crystal  space group  system  method  result
rhombohedral Lu2O3  #167  negative charge carriers (e⁻)  HSE06+SOC  Seebeck coefficient at 600 K (doping 1e+18 per cm³) -465 μV/K; Seebeck coefficient at 600 K (doping 1e+19 per cm³) -271 μV/K; Seebeck coefficient at 600 K (doping 1e+20 per cm³) -105 μV/K
ZnBe2Te3  Cc  at 600 K  r2SCAN meta-GGA  lattice thermal conductivity (a) 8.1 W/(m K); lattice thermal conductivity (b) 7.2 W/(m K); lattice thermal conductivity (c) 8.0 W/(m K)